When Hf$_3$Y$_4$O$_{12}$ (space group P$\bar{1}$, triclinic) is calculated with r²SCAN, the shear modulus is 85 GPa and the Young's modulus is 220 GPa. When Ta$_{12}$CsGe$_3$C$_6$Se$_6$ (space group P$\bar{6}$2m, hexagonal) is calculated with r²SCAN, the shear modulus is 29 GPa and the Young's modulus is 76 GPa.